Calculated properties

| compound | space group | case | method | result |
|---|---|---|---|---|
| BaCo2Si | P63/mmc | -3.6% biaxial strain in the (0001) plane | HSE12 | density of states within about 0.2 eV of the Fermi level 0.306 states/eV per atom; spin polarisation near the Fermi level -23.85 %; largest spin moment on one atom 1.920 μB |
| C12H10P2Te2 | P1 | at 6 GPa | rVV10 | volume 10.4 Å³ per atom |